| Formula | Symmetry | System | Method | Remark | Formation enthalpy [eV per atom] |
|---|---|---|---|---|---|
| orthorhombic Ga₂CoTi | Cmcm | - | LDA | doubtful: it includes the strain energy of another functional's geometry | -0.47 |
| Y3TiO6 | R3 | - | r²SCAN | - | -3.62 |
| hexagonal Co₃Ti₂Ge | P6₃/mmc | - | HSE | doubtful: it includes the strain energy of another functional's geometry | -0.12 |
| monoclinic Sn₄HgCdPb₂Se₈ | P2/m | - | PET-OMAD-S (machine-learned potential) | - | -0.42 |
| LaPtGa3 | I4mm | - | GGA-PBEsol | - | -0.85 |
| BiSbSeTe2 | Cm | sheet, 1 layer | r2SCAN+D3(BJ) | - | -0.21 |
| CdZn4Se4Te | I-4m2 | - | GGA-PBEsol | - | -0.57 |
| Pt5S4Se6 | P3m1 | - | HSE06+D3(BJ) | doubtful: it relaxed to a cell whose proportions differ from the given one's by over 8% | -0.49 |
| monoclinic Sn₂Au₃Pd₄ | C2/m | - | WC | doubtful: it includes the strain energy of another functional's geometry | -0.32 |
| WAs2 | Cmc21 | - | rev-vdW-DF2 | doubtful: it includes the strain energy of another functional's geometry | 0.01 |
| La2Pd2SiGe3 | Amm2 | - | HSE | - | -0.95 |
| monoclinic In₃Au₃S₃TeSe₂ | Cm | - | PBEsol+D3(BJ) | doubtful: it includes the strain energy of another functional's geometry | -0.16 |
| orthorhombic Ni₄Hf₃Ge₂Si₂ | Immm | - | vdW-DF-C09 | doubtful: it includes the strain energy of another functional's geometry | -0.81 |
| triclinic Hg₃ZnBa₈As₂P₆ | P1 | - | r²SCAN | doubtful: it includes the strain energy of another functional's geometry | -1.02 |
| AlGaGe2O7 | Cc | - | WC | doubtful: it includes the strain energy of another functional's geometry | -1.99 |
| cubic ZnRhFeTa | F4̄3m | - | MACE-MPA-0 (machine-learned potential) | - | -0.31 |